DFT results

r2SCAN+rVV10 predicts that Mo(CO)6 adsorbed on a full inhibitor layer of hexanethiol (bound by HexSH → C6H13* + S* + ½ H2; 2.6 per nm²) on clean (110) surface of molybdenum (cell footprint 1.54 nm²) has a closest approach of the molecule's O to any inhibitor H atom of 2.41 Å, a height of the precursor's Mo relative to the undisturbed layer's topmost non-H atom of -0.2 Å and a net QTAIM (Bader) charge of the adsorbed species of -0.06 e.
r2SCAN+rVV10 predicts that W(CO)6 adsorbed on a full inhibitor layer of butanethiol (bound by BuSH → C4H9S* + ½ H2; 5.6 per nm²), less one molecule per cell, on clean TiN(100) surface (cell footprint 1.78 nm²) (remark: a structure isn't fully relaxed; the reference layer relaxed to a lower form) has a closest approach of the molecule's O to any inhibitor H atom of 2.45 Å, a height of the precursor's W relative to the undisturbed layer's topmost non-H atom of 2.4 Å and a net QTAIM (Bader) charge of the adsorbed species of -0.03 e.
r2SCAN+rVV10 gives MoO2Cl2 adsorbed on a full inhibitor layer of acetylacetone (enol) (bound by Hacac → C5H7O2* + ½ H2; 2.7 per nm²) on clean (110) surface of tungsten (cell footprint 1.48 nm²) (remark: it binds more strongly between the inhibitors) a closest approach of the molecule's O to any inhibitor H atom of 2.28 Å, a height of the precursor's Mo relative to the undisturbed layer's topmost non-H atom of 2.4 Å and a net QTAIM (Bader) charge of the adsorbed species of -0.38 e.
r2SCAN+rVV10 gives RuO4 adsorbed on a full inhibitor layer of 1-hexyne (bound by BuCCH → C6H9* + ½ H2; 6.1 per nm²) on clean (111) surface of copper (cell footprint 1.48 nm²) (remark: it binds more strongly between the inhibitors; the adsorbed precursor is ionized, so this holds only at about one per cell) a closest approach of the molecule's O to any inhibitor H atom of 2.38 Å, a height of the precursor's Ru relative to the undisturbed layer's topmost non-H atom of 2.9 Å and a net QTAIM (Bader) charge of the adsorbed species of -0.51 e.